Simulation summary

wurtzite GaN, Cd at the Ga position adjacent to Fe at the Ga position, charge -1, spin 5/2, about Cs symmetry, nucleus: Ga with 4 N at 1.90 to 1.95 Å, 3.24 Å from the atom with the most spin, mean of 2 alike; r²SCAN on HSE06 geometries (remark: the isotropic part lacks core polarization; in a test radical the isotropic part was over 25% off the all-electron value); isotropic ⁶⁹Ga hyperfine coupling a 6.96 MHz; axial ⁶⁹Ga hyperfine coupling b (A∥ = a + 2b) 0.89 MHz